First-principles data

With DFT-r2SCAN, we obtain for Ba3LaZn4 in P4/mmm a CIE 1976 lightness of 82, a CIELAB a* of -3, a CIE 1976 b* coordinate of 2 and a C* (CIELAB color) of 4. With DFT-r2SCAN, we obtain for NiCuSn$_{4}$ in P4/mmm a CIE 1976 lightness of 87, a CIELAB a* of 0.00, a CIE 1976 b* coordinate of 5 and a C* (CIELAB color) of 5. With DFT-r2SCAN, we obtain for PrCu2In in Fm-3m a CIE 1976 lightness of 78, a CIELAB a* of -3, a CIE 1976 b* coordinate of 7 and a C* (CIELAB color) of 8. Calculations on Yb$_{2}$Co$_{12}$P$_{7}$ in P$\bar{6}$ with DFT-r2SCAN yield a CIE 1976 lightness of 77, a CIELAB a* of 1, a CIE 1976 b* coordinate of 3 and a C* (CIELAB color) of 3. Calculations on VFeIrZn in F$\bar{4}$3m with DFT-r2SCAN yield a CIE 1976 lightness of 81, a CIELAB a* of -1, a CIE 1976 b* coordinate of 0.00 and a C* (CIELAB color) of 1. Calculations on LaY$_{5}$Rh$_{6}$ in Immm with DFT-r2SCAN yield a CIE 1976 lightness of 71, a CIELAB a* of 9, a CIE 1976 b* coordinate of 5 and a C* (CIELAB color) of 10. Calculations on Ti5Mo4In in P4/mmm with DFT-r2SCAN yield a CIE 1976 lightness of 77, a CIELAB a* of 1, a CIE 1976 b* coordinate of 0.00 and a C* (CIELAB color) of 1. Calculations on MgNbRhIr in F$\bar{4}$3m with DFT-r2SCAN yield a CIE 1976 lightness of 74, a CIELAB a* of 6, a CIE 1976 b* coordinate of -6 and a C* (CIELAB color) of 9.